Computed values

ScPd₂Cu₂ (C2/m, no. 12) by DFT-r2SCAN → enthalpy of formation -0.47 eV atom⁻¹
La₆CoCu₂ (P2₁/c, no. 14) by DFT-r2SCAN → enthalpy of formation -0.04 eV atom⁻¹
Na₂TlPuCl₈ (P2/m, no. 10) by r²SCAN+U → enthalpy of formation -1.78 eV atom⁻¹
BaCuMgSe₃ (Cmcm, no. 63) by DFT-r2SCAN → enthalpy of formation -1.29 eV atom⁻¹